Formula; Space group; Theory; Result
hexagonal SrIn₂As₂; No. 194; r2SCAN+D4; bulk elastic modulus 52 GPa
tetragonal CeRhIn₅; No. 123; r2SCAN+D4; formation energy from the elements -0.56 eV/atom